Simulation summary

Compound & System & Functional & Remark & Result \\
\hline
α-cristobalite SiO2(101) with 4.9 single silanols per nm² & reaction O-W(NtBu)2(NMe2)* + H2O → O-W(NtBu)2(OH)* + HNMe2 (co-reactant's ligand exchange; following O-H* + W(NtBu)2(NMe2)2 → O-W(NtBu)2(NMe2)* + HNMe2; the grafted W is bonded to one O of the surface), 1.63 nm² cell & transition-state theory on r²SCAN+rVV10 & this method missed its lab check on barriers; the products lie above the transition state & log10(k/s⁻¹) from the adsorbed state at 300 °C 7.8; log10(k/s⁻¹) from the adsorbed state at 400 °C 8.4 \\
otherwise bare Al₀.₂₅Ga₀.₇₅N(101̄0) & reaction CH3* + H* → CH4(g) (recombinative desorption) at two bonded surface atoms (Ga-CH3 and N-H), 1.29 nm² supercell & r²SCAN+rVV10 & this method missed its lab check on barriers; one random arrangement of the alloy & forward reaction barrier, Ea,fwd 2.40 eV; barrier for the back reaction of the adsorbed products 0.98 eV \\
otherwise H-terminated Si(001)-(2×1) with nonrebonded SB steps & reaction AsH2* + H* → AsH* + H2(g) (elimination from an adsorbed fragment; the group's H leaves with the other site's H, and its As atom bonds to that site) at two neighbouring atoms of a step's edge (Si-AsH2 and Si-H), 4.73 nm² supercell & transition-state theory on HSE06-D3(BJ)//r²SCAN+rVV10 & not checked against measurements & log10 kIS→TS (k in s⁻¹, IS = start of the path) at 400 °C -1.0; log10 kIS→TS (k in s⁻¹, IS = start of the path) at 600 °C 2.4; log10 kIS→TS (k in s⁻¹, IS = start of the path) at 800 °C 4.6; log10 kIS→TS (k in s⁻¹, IS = start of the path) at 1000 °C 6.1 \\
gaseous CdMe & name: methylcadmium & PBE0-D3(BJ)//ωB97X-D3(BJ) & not checked against measurements & vertical ionisation energy (VIE) 7.10 eV; first adiabatic ionization energy 7.06 eV; electron affinity at the fixed neutral geometry 0.77 eV; AEA 0.87 eV; vertical detachment energy (VDE) of the anion 0.90 eV \\
gas-phase reaction Hf(NH2)2(NMe2)2 → Hf(NH2)(NMe2)2 + NH2 & - & a collision-limit estimate on r²SCAN-D4//PBE0-D3(BJ) & not checked against measurements & log10 of the upper limit to the high-pressure-limit rate constant (s⁻¹) at 200 °C -28.1; log10 of the upper limit to the high-pressure-limit rate constant (s⁻¹) at 300 °C -20.1; log10 of the upper limit to the high-pressure-limit rate constant (s⁻¹) at 400 °C -14.5 \\
tetragonal (P42/nmc) Hf0.5Zr0.5O2 with Mg on 6.25% of the cation sites and compensating vacancies on 3.12% of the O sites & stress-free, one quasi-random Hf15Zr15Mg2O62 cell & r²SCAN+rVV10 & the tetragonal cell is distorted, and is tetragonal only on average & ⟨Z*⟩ of Mg 2.25 e; ⟨Z*⟩ of Hf 5.20 e; ⟨Z*⟩ of Zr 5.32 e; ⟨Z*⟩ of O -2.62 e \\
gaseous AlCl2(dmae) & name: dichloro(2-dimethylaminoethoxo)aluminium & r²SCAN-D4//ωB97X-D3(BJ) & not checked against measurements; the ion is at best metastable & vertical detachment energy (VDE) of the anion 1.60 eV \\
gas-phase reaction TaO(OEt)3 → TaO(OEt)2 + OEt & - & PBE0-D3(BJ) & - & Ta-O bond distance to the departing ligand in the reactant complex 1.888 angstrom; total WMBO to the leaving ligand 0.94; relaxed force constant of the bond that breaks 409 N/m; atoms-in-molecules (AIM) charge on the leaving ligand in the reactant -0.60 e; electronic bond dissociation energy without fragment relaxation 496 kJ/mol \\